Calculations on LaV3O9 (P21/m) with r2SCAN yield a net moment of 0.00 μB per atom. Calculations on TlGaTe₂ (thallium gallium ditelluride) (C2/c) with r2SCAN+rVV10 yield a net moment of 0.00 μB per atom. Calculations on Na₄(BH₄)₃Br (P2/c) with r2SCAN+rVV10 yield a net moment of 0.00 μB per atom. With r2SCAN, we obtain for the zirconium platinum germanide ZrPtGe (Pnma) a net moment of 0.00 μB per atom. With r2SCAN, we obtain for the nickel gallium oxide Ni₆Ga₂O₇ (Fm-3m) (remark: the magnetic order is undecided) a net moment of 0.00 μB per atom. With r2SCAN, we obtain for the Sc-Mn-Co compound ScMnCo₂ (Fm-3m) a net moment of 1.11 μB per atom. Calculations on BaSrCa₃V₃O₁₃ (P-3) with r2SCAN+U yield a net moment of 0.00 μB per atom. With r2SCAN, we obtain for the lithium cadmium aluminum phosphide LiCdAlP₂ (I2₁2₁2₁) a net moment of 0.00 μB per atom. Calculations on the cesium lithium cadmium selenide CsLiCdSe₂ (I-4m2) with r2SCAN+rVV10 yield a net moment of 0.00 μB per atom. With r2SCAN, we obtain for NaGdAg₆V₈O₈F₃₂ (P1) (remark: the magnetic order is undecided) a net moment of 0.16 μB per atom. With r2SCAN, we obtain for Nb₆SbTe (Pm-3) a net moment of 0.00 μB per atom. Calculations on La₃SmInSbAs₃ (P4/nmm) with r2SCAN (remark: 4f moments left out) yield a net moment of 0.00 μB per atom. With r2SCAN+rVV10, we obtain for the titanium sulfide Ti₉S₁₀ (P6₃/mmc) (remark: the magnetic order is undecided) a net moment of 0.00 μB per atom. Calculations on the copper ruthenium oxide Cu₃Ru₄O₁₂ (Im-3) with r2SCAN+U yield a net moment of 0.37 μB per atom. Calculations on the scandium zirconium carbide Sc₃ZrC₂ (R-3m) with r2SCAN yield a net moment of 0.00 μB per atom. With r2SCAN+rVV10, we obtain for Bi₃IrSi₄Te₁₂ (R3) a net moment of 0.00 μB per atom. With r2SCAN, we obtain for LaBN₂ (P-1) a net moment of 0.00 μB per atom. Calculations on CsCuSnS3 (P4/mcc) with HSE06 yield a net moment of 0.00 μB per atom. Calculations on the zirconium iridium oxide Zr₂₄IrO₄₇ (P1) with r2SCAN yield a net moment of 0.00 μB per atom. Calculations on argyrodite Cu₈SiS₆ with HSE06 yield a net moment of 0.00 μB per atom. Calculations on LaSi (lanthanum monosilicide) (Cmcm) with PBEsol yield a net moment of 0.00 μB per atom. With r2SCAN, we obtain for the yttrium iron osmium silicide Y₂FeOs₃Si₄ (P-4m2) a net moment of 0.00 μB per atom. Calculations on the magnesium tin iodide MgSnI₄ (Imma) with r2SCAN yield a net moment of 0.00 μB per atom. Calculations on Hf2WC3 (P63/mmc) with r2SCAN yield a net moment of 0.00 μB per atom.